near-interface oxygen vacancy in a-HfO₂/a-In₂O₃ (interface 1, depth 1.3 Å into a-In₂O₃, CN(Hf) = 1, CN(In) = 3) was studied in hybrid DFT (HSE06) (remark: one site in one model; one charge is only metastable; a nearby site is lower; a lower state of another sort isn't counted; not converged with the cell's size; a lower structure may be missing; this method missed its lab check; includes rebonding), where its ΔQ between the relaxed geometries of charge states +2 and 0 equals 16.1 amu^½ Å.

Within hybrid DFT (HSE06), interstitial ruthenium in m-HfO₂ (total spin moment of 0 μB in the 0 charge state and 1 μB in the -1 charge state, with a metastable structure in the 0 charge state) (remark: one charge is never the lowest (negative U)) is found to have a mass-weighted atomic displacement between the relaxed 0 and -1 charge states of 4.44 amu^½ Å and a largest shift in atomic position between the relaxed 0 and -1 charge states of 0.55 Å.

Interstitial nitrogen in monoclinic ZnGaInO₄ (P2/m) (ordered cations, spin moment of 2 μB in the +1 charge state and 1 μB in the 0 charge state, with the +1 state in a metastable geometry) was studied in HISS (remark: one charge is never the lowest (negative U)), where its mass-weighted atomic displacement between the relaxed +1 and 0 charge states equals 3.46 amu^½ Å and its largest shift in atomic position between the relaxed +1 and 0 charge states equals 0.19 Å.

A substitutional gallium impurity at the hafnium site in monoclinic ZrHfO₄ (Pc) (total spin moment of 2 μB in the +1 charge state and 1 μB in the 0 charge state, with a metastable structure in the 0 charge state) was studied in DFT (r2SCAN) (remark: the same atoms are lower as another defect; one charge would lose its carrier to a band), where its mass-weighted atomic displacement between the relaxed +1 and 0 charge states equals 3.22 amu^½ Å and its largest shift in atomic position between the relaxed +1 and 0 charge states equals 0.39 Å.

Interstitial ruthenium in GaN (total spin moment of 1 μB in the +1 charge state and 0 μB in the 0 charge state, with a metastable structure in the 0 charge state) was studied in DFT (r2SCAN) (remark: one charge is never the lowest (negative U); one charge would lose its carrier to a band), where its mass-weighted atomic displacement between the relaxed +1 and 0 charge states equals 6.90 amu^½ Å and its largest shift in atomic position between the relaxed +1 and 0 charge states equals 0.47 Å.

Within DFT (r2SCAN), a vacancy of In in zinc-blende InP (F-43m) (net spin 1 μB at charge 0 and 2 μB at charge -1, in a metastable form at charge 0) (remark: the same atoms are lower as another defect; may be a broken-symmetry spin state; the spin is unsure) is found to have a mass-weighted atomic displacement between the relaxed 0 and -1 charge states of 3.80 amu^½ Å and a largest shift in atomic position between the relaxed 0 and -1 charge states of 0.36 Å.

Within HISS, the oxygen vacancy in monoclinic ZrO₂ (P2₁/c) (O site surrounded by 4 Zr atoms averaging 2.21 Å away, m_tot(q = 0) = 0 μB, m_tot(q = -1) = 1 μB) is found to have a mass-weighted atomic displacement between the relaxed 0 and -1 charge states of 1.65 amu^½ Å and a largest shift in atomic position between the relaxed 0 and -1 charge states of 0.11 Å.

Within DFT (r2SCAN), a substitutional gold impurity at the silicon site in low quartz (SiO₂) (total spin moment of 1 μB in the -2 charge state and 0 μB in the -3 charge state, with a metastable structure in the -2 charge state) (remark: an unsure charge correction) is found to have a mass-weighted atomic displacement between the relaxed -2 and -3 charge states of 6.30 amu^½ Å and a largest shift in atomic position between the relaxed -2 and -3 charge states of 0.58 Å.

Within hybrid DFT (HSE06), a vacancy of Si in HfSiO4 (I41/amd) (net spin 2 μB at charge 0 and 1 μB at charge -1) (remark: the same atoms are lower as another defect) is found to have a mass-weighted atomic displacement between the relaxed 0 and -1 charge states of 3.19 amu^½ Å and a largest shift in atomic position between the relaxed 0 and -1 charge states of 0.31 Å.

Interstitial molybdenum in 4H-SiC (total magnetic moment 2 μB for q = +2 and 1 μB for q = +1) was studied in DFT (r2SCAN) (remark: the spin is unsure), where its mass-weighted atomic displacement between the relaxed +2 and +1 charge states equals 0.59 amu^½ Å and its largest shift in atomic position between the relaxed +2 and +1 charge states equals 0.04 Å.

A substitutional niobium impurity at the silicon site in zinc blende SiGe (ordered compound, not a random alloy, M_tot(q = +1) = 0 μB, M_tot(q = 0) = 1 μB) was studied in hybrid DFT (HSE06), where its mass-weighted atomic displacement between the relaxed +1 and 0 charge states equals 11.12 amu^½ Å and its largest shift in atomic position between the relaxed +1 and 0 charge states equals 0.89 Å.

Within HISS, a substitutional carbon impurity at the oxygen site in monoclinic Ga₂O₃ (O site surrounded by 3 Ga atoms averaging 1.87 Å away, m_tot(q = +5) = 1 μB, m_tot(q = +4) = 0 μB) (remark: it has rearranged away from the named sites; the same atoms are lower as another defect; an unsure charge correction) is found to have a mass-weighted atomic displacement between the relaxed +5 and +4 charge states of 10.41 amu^½ Å and a largest shift in atomic position between the relaxed +5 and +4 charge states of 1.09 Å.

A tellurium-vacancy complex in Si (total magnetic moment 2 μB for q = 0 and 1 μB for q = -1) was studied in DD-r2SCAN (remark: the spin is unsure), where its mass-weighted atomic displacement between the relaxed 0 and -1 charge states equals 2.51 amu^½ Å and its largest shift in atomic position between the relaxed 0 and -1 charge states equals 0.15 Å.

Within hybrid DFT (HSE06), an iridium substitutional in Ge (total magnetic moment 0 μB for q = +1 and 1 μB for q = 0) is found to have a mass-weighted atomic displacement between the relaxed +1 and 0 charge states of 2.72 amu^½ Å and a largest shift in atomic position between the relaxed +1 and 0 charge states of 0.10 Å.

The silicon vacancy in sinoite (Si₂N₂O) (total spin moment of 0 μB in the 0 charge state and 1 μB in the -1 charge state, with a metastable structure in the -1 charge state) was studied in DD-r2SCAN (remark: one charge is never the lowest (negative U)), where its mass-weighted atomic displacement between the relaxed 0 and -1 charge states equals 1.25 amu^½ Å and its largest shift in atomic position between the relaxed 0 and -1 charge states equals 0.11 Å.

Interstitial titanium in β-Si₃N₄ (total magnetic moment 3 μB for q = +1 and 2 μB for q = 0) was studied in hybrid DFT (HSE06) (remark: one charge is never the lowest (negative U)), where its mass-weighted atomic displacement between the relaxed +1 and 0 charge states equals 1.08 amu^½ Å and its largest shift in atomic position between the relaxed +1 and 0 charge states equals 0.10 Å.

near-interfacial oxygen vacancy in the GeO₂/Ge(001) system (at a depth of 2.5 Å in amorphous GeO₂ from interface 2, 2-fold coordinated by Ge) was studied in hybrid DFT (HSE06) (remark: one site in one model; one charge is only metastable; not converged with the cell's size; this method missed its lab check), where its ΔQ between the relaxed geometries of charge states +2 and +1 equals 7.6 amu^½ Å.

A nitrogen antisite on the aluminum site in AlN (total magnetic moment 1 μB for q = -1 and 2 μB for q = -2) was studied in HISS, where its mass-weighted atomic displacement between the relaxed -1 and -2 charge states equals 5.08 amu^½ Å and its largest shift in atomic position between the relaxed -1 and -2 charge states equals 0.97 Å.

a near-interface N dangling bond back-bonded to two Ga and one Al for Si₃N₄ on polar Al₀.₂₅Ga₀.₇₅N faces (1.0 Å into the Al₀.₂₅Ga₀.₇₅N from its (0001̄) nitrogen-face interface with Si₃N₄ (interface 2)) was studied in hybrid DFT (HSE06) (remark: one site in one model; the defect moves or rebonds away from this site; this method failed its lab check on Si and SiC; includes rebonding), where its ΔQ between the relaxed geometries of charge states +1 and -1 equals 5.9 amu^½ Å.

A substitutional silver impurity at the titanium site in rutile (TiO₂) (total spin moment of 1 μB in the 0 charge state and 0 μB in the -1 charge state, with a metastable structure in the 0 charge state) was studied in DD-r2SCAN (remark: the spin is unsure; depends on the cell's size), where its mass-weighted atomic displacement between the relaxed 0 and -1 charge states equals 1.23 amu^½ Å and its largest shift in atomic position between the relaxed 0 and -1 charge states equals 0.11 Å.

Ga on Al's site in alpha-Al2O3 (R-3c) (net spin 1 μB at charge -1 and 0 μB at charge -2) was studied in hybrid DFT (HSE06) (remark: one charge is never the lowest (negative U)), where its mass-weighted atomic displacement between the relaxed -1 and -2 charge states equals 2.77 amu^½ Å and its largest shift in atomic position between the relaxed -1 and -2 charge states equals 0.26 Å.

Within hybrid DFT (HSE06), an O vacancy near the interface of HfO₂/SiO₂ on Si(001) (0.1 Å into the amorphous SiO2 from interface 2, the first interface of SiO2 with HfO2, at a site bonded to 2 Hf + 1 Si) (remark: one site in one model; not converged with the cell's size; this method missed its lab check; includes rebonding) is found to have a ΔQ between the relaxed geometries of charge states +2 and 0 of 24.9 amu^½ Å.

near-interface oxygen vacancy in a-HfO₂/a-In₃GaZn₂O₈ (interface 1, depth 4.0 Å into a-In₃GaZn₂O₈, CN(In) = 3, CN(Zn) = 1) was studied in hybrid DFT (HSE06) (remark: one site in one model; one charge is only metastable; the glass itself may hold the carrier; the defect moves or rebonds away from this site; not converged with the cell's size; a lower structure may be missing; this method missed its lab check; includes rebonding), where its ΔQ between the relaxed geometries of charge states +2 and 0 equals 15.5 amu^½ Å.

As on Ga's site in zinc-blende GaAs (F-43m) (net spin 0 μB at charge +2 and 1 μB at charge +1) was studied in hybrid DFT (HSE06), where its mass-weighted atomic displacement between the relaxed +2 and +1 charge states equals 1.76 amu^½ Å and its largest shift in atomic position between the relaxed +2 and +1 charge states equals 0.08 Å.

Within hybrid DFT (HSE06), near-interfacial nitrogen vacancy in the Si₃N₄/Si(001) system (at a depth of 3.2 Å in amorphous Si₃N₄ from interface 1, 3-fold coordinated by Si) (remark: one site in one model; the defect moves or rebonds away from this site; this method missed its lab check; includes rebonding) is found to have a ΔQ between the relaxed geometries of charge states +1 and -1 of 8.8 amu^½ Å.

A substitutional chromium impurity at the indium site in bixbyite In₂O₃ (6-coordinate In site, mean In–O bond length 2.19 Å, spin-only moments 2 μB (charge +1) and 3 μB (charge 0), charge 0 in a higher-lying local minimum) was studied in DD-r2SCAN, where its mass-weighted atomic displacement between the relaxed +1 and 0 charge states equals 1.92 amu^½ Å and its largest shift in atomic position between the relaxed +1 and 0 charge states equals 0.19 Å.

A fluorine substitutional in cubic diamond (C) (total magnetic moment 2 μB for q = -1 and 1 μB for q = -2) was studied in HISS, where its mass-weighted atomic displacement between the relaxed -1 and -2 charge states equals 0.74 amu^½ Å and its largest shift in atomic position between the relaxed -1 and -2 charge states equals 0.15 Å.